DFT results

The reaction Sc* + F* + Sn(acac)2(g) → Sc(acac)* + SnF(acac)(g) at a top Sc atom (originally bonded to 6 F) on sixfold-coordinated site on ScF3(100) (lateral cell area of 1.62 nm²) was studied in rev-vdW-DF2//r²SCAN+rVV10 (remark: not checked against measurements), where its reaction energy of the ligand's uptake equals -0.99 eV.
Within HSE06-D3(BJ)//r²SCAN+rVV10, the reaction Al* + CF3COOH(g) → Al(CF3COO)* + H* (on O) at a top Al atom (originally bonded to 3 O) on amorphous Al2O3 with an unpassivated surface (lateral cell area of 1.11 nm²) (remark: not checked against measurements; one patch of a glass that a learned potential made) is found to have a reaction energy of the ligand's uptake of -2.80 eV.
The reaction Zr(CH3)2* + F* + CH4(g) → Zr(CH3)3* + HF(g) at a top Zr atom (originally bonded to 6 F) on amorphous form of ZrF4 (lateral cell area of 1.39 nm²) was studied in HSE06-D3(BJ)//r²SCAN+rVV10 (remark: not checked against measurements; one site of one small amorphous model), where its reaction energy of the ligand's uptake equals 2.82 eV.
The reaction SnH2* + F* + H2(g) → SnH3* + HF(g) at a top Sn atom (originally bonded to 5 O and 1 F) on fluorinated rutile SnO2(110), with 9.3 F per nm² (1.29 nm² cell) was studied in HSE06-D3(BJ)//r²SCAN+rVV10 (remark: not checked against measurements; a state may be metastable; sensitive to the slab's thickness), where its reaction energy of the ligand's uptake equals 2.01 eV.
Within r²SCAN+rVV10, the reaction AlI* + F* + HI(g) → AlI2* + HF(g) at a top Al atom (originally bonded to 4 F and 2 O) on amorphous form of AlOF (restructured surface, 1.39 nm² supercell) (remark: not checked against measurements; a state may be metastable; one site of one small amorphous model) is found to have a reaction energy of the ligand's uptake of 0.79 eV.
Within r²SCAN+rVV10, the reaction Hf(CH3)* + Cl* + CH4(g) → Hf(CH3)2* + HCl(g) at a top Hf atom (originally bonded to 4 O and 3 Cl) on chlorinated monoclinic HfO2(-111), with 9.2 Cl per nm² (1.31 nm² cell) (remark: not checked against measurements; includes the strain of a crowded layer; may include a rearrangement of the surface) is found to have a reaction energy of the ligand's uptake of 2.18 eV.
The reaction Li* + F* + Si(CH3)3(OCH3)(g) → Li(OCH3)* + SiF(CH3)3(g) at a top Li atom (originally bonded to 5 F) on (100) facet of LiF (lateral cell area of 1.18 nm²) was studied in ωB97M-V//r²SCAN+rVV10 (remark: not checked against measurements), where its reaction energy of the ligand's uptake equals 0.49 eV.
Within ωB97M-V//r²SCAN+rVV10, the reaction Ti(OCH3)* + CH3OH(g) → Ti(OCH3)2* + H* (on O) at a top Ti atom (originally bonded to 5 O) on bare TiO2 anatase (101) (lateral cell area of 1.55 nm²) (remark: not checked against measurements) is found to have a reaction energy of the ligand's uptake of -1.27 eV.
Within RPBE//r²SCAN+rVV10, the reaction Y* + PMe3(g) → Y(PMe3)* at a top Y atom (originally bonded to 8 F) on (010) facet of YF3 (lateral cell area of 1.66 nm²) (remark: not checked against measurements) is found to have a reaction energy of the ligand's uptake of -0.13 eV.
Within HSE06-D3(BJ)//r²SCAN+rVV10, the reaction In* + F* + HCl(g) → InCl* + HF(g) at a top In atom (originally bonded to 3 O and 3 F) on fluorinated (111) surface of cubic bixbyite In2O3, 3.4 F atoms/nm² (lateral cell area of 1.78 nm²) (remark: not checked against measurements) is found to have a reaction energy of the ligand's uptake of -0.57 eV.
The reaction Al* + TMEDA(g) → Al(TMEDA)* (TMEDA = tetramethylethylenediamine) at a top Al atom (originally bonded to 5 F) on α-AlF3(01-12) (CN = 5 site) (lateral cell area of 1.92 nm²) was studied in rev-vdW-DF2//r²SCAN+rVV10 (remark: not checked against measurements), where its reaction energy of the ligand's uptake equals -2.36 eV.
The reaction Hf(acac)* + F* + Hacac(g) → Hf(acac)2* + HF(g) at the added Hf atom (originally bonded to 6 F) on HfF4(100) with one added HfF4 unit (1.52 nm² cell) was studied in ωB97M-V//r²SCAN+rVV10 (remark: not checked against measurements), where its reaction energy of the ligand's uptake equals -0.66 eV.